Simulation summary

r2SCAN+rVV10 gives polar orthorhombic (Pca21) ZrO2 with C on 3.12% of the cation sites (stress-free, one quasi-random Zr31CO64 cell, uniform polarization reversal with oxygen crossing the cation planes, through Pbcm) (remark: not checked against measurements) a switching barrier of 188.8 meV per formula unit, an energy of the reversed state relative to the start, with the dopants left in place of 0.0 meV per formula unit and a spontaneous polarization (half the charge switched along c) of 68.9 μC/cm². r2SCAN-D4/SMD//B3LYP-D4 predicts that the aqueous cleavage of the Al-O bond of Al(OH)2(H2O)-OSi(OH)3 (a cluster model of a silicate of Al) by HO2⁻ (keeping its O-O bond) (3 further explicit waters, etchant at 1 mol/L, a path on which the metal first binds the new group) (remark: this method missed its lab check; the change with temperature is unreliable; the metal has fewer neighbors than in many solids, so may react far more easily than its film; the metal may hold too few waters; ωB97M-V's barriers on metals are below measured ones; forms with a further bridge, which can be much lower, were left out) has a log10 of the Eyring rate per bond in s⁻¹ (80 °C, 1 mol/L of etchant) of 4.4. r2SCAN+rVV10 gives the reaction WF6 → WF5* + F* at a full inhibitor layer of acetylacetone (enol) (bound by Hacac → C5H7O2* + ½ H2; 3.4 per nm²), less one molecule per cell, on clean (100) surface of TiN (1.78 nm² cell) a Bader charge of the reacting Ti atom at the transition state of 2.01 e, a Bader charge of the reacting W atom at the transition state of 2.83 e and a Bader charge of the reacting F atom at the transition state of -0.72 e. RPBE predicts that beta-MgPd3 has a lattice constant a of 4.010 Å. ωB97X-D3(BJ) gives the product complex of the gas-phase reaction Si(CH3)3(NHSi(CH3)3) + SiF(OH)(OSiH3)2 → Si(CH3)3(OSiF(OSiH3)2) + Si(CH3)3(NH2) (singlet; second reactant: a molecular model of a silanol beside a fluoride; surface modeled: silica) a H-N distance (bond that the reaction forms) of 1.01 Å and a H-N Mayer bond order (bond that the reaction forms) of 0.94. DFT (r2SCAN) predicts that a free-standing 0.81 nm diameter [2-1-10] nanowire of Os (P63/mmc) (10 atoms per repeat) (remark: magnetic here, unlike the bulk, perhaps spuriously; functionals differ widely on its moments; its moments gain little, and may vanish with more k-points) has a largest atomic magnetic moment of 0.43 μB, a lowest atomic magnetic moment (negative if opposed to the largest) of -0.05 μB and a net sum of the atomic magnetic moments (per 10-atom cell) of 0.96 μB. RPBE//rev-vdW-DF2 gives the reaction WO2Cl2(g) + 12 SiHCl3(g) → WSi2(s) + 8 SiCl4(g) + 2 SiCl3OH(g) + 5 H2(g) (remark: this method missed its lab check, putting depositions too far uphill) an electronic reaction energy of -1.90 eV, a reaction free energy with each gas at 1 bar (200 °C) of -2.01 eV, a reaction free energy with each gas at 1 bar (300 °C) of -2.03 eV and a reaction free energy with each gas at 1 bar (400 °C) of -2.06 eV. RPBE predicts that Cl diffusion in Cu (bulk) (remark: the same calculation in r2SCAN missed its lab check) has a migration barrier of the pair of substitutional Cl and a vacancy on Cu sites of 1.01 eV.